Computed values

[r2SCAN] amorphous InGaZnO4 (cooled at 270 K/ps), O atom (bonded to 2 In and 1 Zn at 1.86 to 2.10 Å), defect-free, quenched sample 8 (remark: such values missed their lab check; a learned potential made the glass): nuclear quadrupole coupling constant C_Q of ¹⁷O = 3.88 MHz, quadrupolar asymmetry parameter η_Q = 0.32
[PBE0-D3(BJ)//ωB97X-D3(BJ)] the gas-phase dissociative ionization e⁻ + HfCl(OMe) → Hf(OMe) + Cl⁺ + 2 e⁻ (remark: not checked against measurements; the spin-orbit correction may lower a closed shell slightly too much): 0 K thermochemical limit for the reaction = 18.09 eV
[HISS] N_O defect in amorphous Ga₂O₃, at an O site originally bonded to Ga at 1.85 Å, Ga at 1.85 Å, Ga at 1.96 Å (remark: a learned potential made the glass; not checked against measurements, and a related check on crystals missed; a single hole may be bound too weakly; one site in one model): E_CBM - E(0/+1) = 2.20 eV, E_CBM - E(−1/0) = 1.49 eV, E(0/+1) - E_VBM = 2.52 eV, E(−1/0) - E_VBM = 3.23 eV
[r2SCAN on r2SCAN+rVV10 geometries] 2H-stacked WS₂ (P63/mmc) in which phosphorus substitutes for 1.56% of the sulfur atoms (impurity density 5.7×10²⁰ cm⁻³), bulk layered crystal, periodic array of neutral dopants, at the undoped r2SCAN+rVV10 lattice, no spin-orbit coupling (remark: not checked against measurements): folding-corrected band slope dE/dk at the Fermi surface relative to the undoped band's = 0.94, unfolded spectral weight at the Fermi wave vector k_F = 81 %, P character of the band at the Fermi surface = 5.4 %, projected weight of the undoped band on the atom to be replaced, at the Fermi surface = 0.5 %
[r2SCAN+rVV10] α-cristobalite SiO2(101) with 4.9 single silanols per nm², O atom (in AlCl3HHfO2; bonded to Al and Hf) of the adsorbed product of the step Al-O-H* + HfCl4 → Al-O-HfCl3* + HCl (earlier: AlMe3 monomer binds at O-H and loses Me as CH4, then H2O replaces the grafted group's Me with OH, releasing CH4 (twice)), coverage 0.61 per nm² (remark: the product may have lower forms): bonded O–Al distance = 1.73 Å, bonded O–Hf distance = 1.86 Å, Δz above the uppermost heavy atom of the adsorbate-free surface = 1.6 Å
[ωB97X-D3(BJ)] gaseous IrF3(OH)⁺, singlet, cation of: trifluoro(hydroxo)iridium (remark: a ground state's spin is unsure): charge on the Ir atom from Hirshfeld population analysis (HPA) = 1.02 e, Hirshfeld q_min(F) = -0.10 e, most positive Hirshfeld charge on a single F atom = -0.05 e, Hirshfeld (stockholder) charge of coordinated OH = 0.18 e
[LDA] Ga-doped, O-deficient tetragonal Hf₀.₅Zr₀.₅O₂ (P42/nmc) with Ga on 6.25% of cation sites and compensating vacancies on 1.56% of O sites, clamped to the polar phase's (111) plane at 0% biaxial strain, in its own lowest orientation, one quasi-random Hf15Zr15Ga2O63 cell (remark: not checked against measurements): average high-frequency dielectric constant ε_∞ = 5.32
[HSE06] (N₂)_i in amorphous In–Ga–Zn–O (In:Ga:Zn = 1:1:2), at a site beside a void where it rests at charge 0 as an N2 molecule, with N bonded to no metal, and N bonded to Zn at 2.49 Å, Fermi level at the conduction band minimum, against N2 gas (remark: a learned potential made the glass; not checked against measurements; without dispersion; one site in one model): charged-state formation energy (q = 0) = 2.11 eV
[HISS] (O₂)_i in amorphous In–Ga–Zn–O (In:Ga:Zn = 1:4:1), at a site beside a void where it rests at charge 0 as a triplet O2 molecule, with O bonded to no metal, and O bonded to In at 2.62 Å, Fermi level at the conduction band minimum, against O2 gas (remark: a learned potential made the glass; not checked against measurements, and a related check on crystals missed; without dispersion; one site in one model): charged-state formation energy (q = -1) = -0.11 eV, charged-state formation energy (q = -2) = -1.31 eV
[HSE06 (partly with r2SCAN force constants) + T-matrix and Boltzmann transport] baddeleyite-type hafnium(IV) oxide, substitutional Nb impurity at the Hf site (Nb_Hf), charge +1, no free-carrier scattering, averaged over directions (remark: the same calculation in r2SCAN missed its lab check on dopants that give free carriers; the defect's scattering is probably a little low; the host's anharmonic force constants fit less well than usual): lattice thermal conductivity κ_L (300 K, 1e17 defects/cm³) = 13.1 W/mK, k_L (300 K, defect conc. 1e18 cm⁻³) = 13.0 W/mK, k_L (300 K, defect conc. 1e19 cm⁻³) = 13.0 W/mK, k_ph (300 K, defect conc. 1e20 cm⁻³) = 12.4 W/mK, lattice thermal conductivity (LTC) with 1 × 10^21 defects/cm^3 at room temperature = 9.56 W/mK
[rev-vdW-DF2 with HSE06 band edges] CuAu-ordered GaAlAs₂ (P4̄m2, tetragonal), substitutional C impurity at the Al site (C_Al), an ordered alloy, with the pure elements as reservoirs (remark: not checked against measurements): defect formation enthalpy with the Fermi energy at midgap = 4.58 eV, preferred defect charge q with the electron chemical potential at mid-gap = 1 e
[r2SCAN] a-In-Zn-O (cation ratio In:Zn = 1:1), Zn atom (bonded to 4 O; 3.18 Å from the defect) at an O vacancy holding one H (charge +1; as H on metal; the missing O was bonded to 3 In and 1 Zn; nearest metals Zn at 2.0 Å, In at 2.2 Å, In at 2.2 Å, In at 2.7 Å and Zn at 3.3 Å) (remark: such values missed their lab check; a learned potential made the glass): C_Q (e²qQ/h) of ⁶⁷Zn = -16.8 MHz, quadrupolar asymmetry parameter η_Q = 0.51
[DD-PBE0] Cl on O's site in amorphous In-Ga-Zn oxide (In:Ga:Zn = 2:3:1), mean over sites (remark: a learned potential made the glass; not checked against measurements; the sites that gave a value needn't be typical): O-vacancy filling reaction energy vs. ½Cl₂ (q_empty = 0, q_filled = +1, E_F at CBM, favorable below zero) = -0.94 eV, O-vacancy filling reaction energy vs. ½Cl₂ (q_empty = +2, q_filled = +1, E_F at CBM, favorable below zero) = -2.29 eV
[ωB97M-V//ωB97X-D3(BJ)] GeCl₃ + SiH₃O dissociation channel of the isolated GeCl₃(OSiH₃) molecule (remark: not checked against measurements): BDE at 0 K = 4.28 eV
[rev-vdW-DF2//r2SCAN+rVV10] C₂H₂/Si(100)-p(2×2), clean surface with buckled dimers, coverage 0.85 per nm², intact (remark: the same calculation in r2SCAN+rVV10 missed its lab check): adsorption energy, defined as E(adsorbate/surface) − E(surface) − E(free adsorbate) = -2.77 eV
[LDA] wurtzite-structure AlN containing 16.7 at.% calcium and 16.7 at.% hafnium relative to total cations, (0001) film at -2% biaxial strain, one quasi-random Al32Ca8Hf8N48 cell, single domain (remark: not checked against measurements): stiffness coefficient C11 = 281 GPa, stiffness coefficient C12 = 145 GPa, stiffness coefficient C13 = 129 GPa, stiffness coefficient C33 = 257 GPa, stiffness coefficient C44 = 67 GPa
[RPBE + a wind-force scattering model] AuAl2 (Fm-3m), jump of one host Au atom into a neighboring Au vacancy, 4.25 Å jump with fractional vector 0, 0.5, 0.5 (remark: the same calculation in r2SCAN missed its lab check): wind effective valence times resistivity, K, with the current parallel to the atomic jump (negative sign for a wind force along the electron flow) = -243 μΩ·cm
[binary-encounter-Bethe (BEB) theory on Hartree-Fock orbitals with an ωB97M-V threshold] gaseous SiH3(OPh), name: (phenoxy)silane (remark: not checked against measurements): Maxwellian electron-impact ionization rate coefficient at T_e = 2 eV = 5.6e-16 m³/s, Maxwellian electron-impact ionization rate coefficient at T_e = 3 eV = 3.9e-15 m³/s, Maxwellian electron-impact ionization rate coefficient at T_e = 5 eV = 2.3e-14 m³/s, Maxwellian electron-impact ionization rate coefficient at T_e = 10 eV = 1.2e-13 m³/s
[r2SCAN + Kubo-Greenwood on PBEsol geometries] dinickel silicide (Pnma, orthorhombic), random distribution of nickel vacancies, 12.0 per 100 lattice sites, or 18% of the Ni sites, atoms at rest, averaged over directions (remark: not checked against measurements): residual (zero-temperature) resistivity = 82.8 μΩ·cm, specific residual resistivity of the defects ρ_0/c = 6.9 μΩ cm per % of sites
[r2SCAN + spin-orbit coupling] Mg3Pt (P63/mmc), r2SCAN structure: mean Fermi velocity v_F = 7.52 ×10⁵ m/s
[ωB97M-V//ωB97X-D3(BJ)] the gas-phase dissociative ionization e⁻ + Nb(NtBu)Cl2 → NbCl2 + NtBu⁺ (rearranged) + 2 e⁻ (remark: not checked against measurements): 0 K thermochemical limit for the reaction = 11.26 eV
[optB88-vdW//rev-vdW-DF2] surface reaction Ti(N(CH₃)₂)2Cl₂(ads) + AlCl₂(ads) → Ti(N(CH₃)₂)2Cl(ads) + AlCl₃(ads) on aluminum-terminated γ-TiAl(110) (remark: the same calculation in rev-vdW-DF2 missed its lab check): barrier height from the separately adsorbed reactants = 0.45 eV
[rev-vdW-DF2//r2SCAN+rVV10] non-crystalline Al₂O₃ with 7.2 surface OH groups per square nanometer, reaction Mo(CO)6 → Mo(CO)5* + CO at a full inhibitor layer of 2,2,6,6-tetramethyl-3,5-heptanedione (enol) (bound by Hthd + OH* → C11H19O2* + H2O; 1.8 per nm²), 1.11 nm² cell (remark: not checked against measurements; a structure isn't fully relaxed; from a constrained structure, not a true saddle; one patch of a glass that a learned potential made; the slab has a lower form): energy of the transition state with respect to the separated reactants = 4.66 eV, transition-state energy relative to the adsorbed state = 4.98 eV
[r2SCAN+rVV10] Hf(OMe)4 adsorbed on Mo(110), with half a layer of O in threefold hollows (2×1), coverage 0.89 per nm², intact: surface deformation energy = 0.56 eV, deformation energy of the adsorbate = 1.66 eV, interaction energy between the distorted adsorbate and distorted surface = -5.07 eV, E_ads,nl (nonlocal dispersion part of the adsorption energy) = -0.93 eV
[r2SCAN on r2SCAN+rVV10 geometries] bare Ge(100), with buckled dimers (p(2×2)), Cl atom (bonded to Hf; one of 3 alike) of intact adsorbed HfCl4, coverage 0.78 per nm²: ground-state q_Bader(Cl) = -0.66 e, final-state partial charge on Cl from Bader analysis, including the charge of the core hole = 0.02 e, change in adsorbate Bader electron population from the ground state to the core-hole state (overestimates electron transfer) = 0.22, CLS_max − CLS_min for Cl 2p3/2 over like atoms (initial state) = 0.18 eV
[HISS] an O vacancy in amorphous In-Zn oxide (In:Zn = 2:1), 168-atom sample no. 5, Fermi level at the conduction band minimum, against ½O2 (remark: a learned potential made the glass; not checked against measurements; corrected for the glass's own relaxation): formation energy at the most stable site in charge state +2 = 2.21 eV
[RPBE on rescaled PBEsol geometries] platinum (Fm3̄m, cubic), free-standing (111) slab, 4.07 nm thick,, 18 atomic layers: density of states at the Fermi level = 2.27 states/(eV atom)
[PBE0-D3(BJ)//ωB97X-D3(BJ)] the gas-phase dissociative electron attachment e⁻ + SnMe3(OMe) → SnMe3 + OCH3⁻ (remark: not checked against measurements): 0 K thermochemical limit for the reaction = 1.93 eV
[a collision-limit estimate on ωB97M(2)//PBE0-D3(BJ)] gas-phase reaction Ta(NEt)(OEt)3 → Ta(NEt)(OEt)2 + OEt (remark: not checked against measurements): maximum possible log10 k∞ at 200 °C, k∞ in s⁻¹ = -31.6, maximum possible log10 k∞ at 300 °C, k∞ in s⁻¹ = -22.4, maximum possible log10 k∞ at 400 °C, k∞ in s⁻¹ = -16.0
[r2SCAN+rVV10] BaTiO₃(001) thin-film capacitor (polar tetragonal P4mm phase) with Ir-terminated IrAl(001) electrodes at zero bias (short circuit), 17 cation planes thick, ending in TiO2, CsCl-type IrAl strained to fit the film, abrupt single-domain model (remark: not checked against measurements): mean out-of-plane polar cation–anion displacement δ_z in the bulk crystal = 0.14 Å
[scalar-relativistic r2SCAN] two-atom system of uncharged S and I in free space, lowest electronic state found, spin-unrestricted: ⟨S^2⟩ at 2 Å separation = 0.76, ⟨S^2⟩ at 2.2 Å separation = 0.76
[HSE06] gallium(III) antimonide, substitutional Sn impurity at the Ga site (Sn_Ga) (remark: this method missed its lab check): highest stable defect charge state = 1 e, minimum stable charge q_min = 0.00 e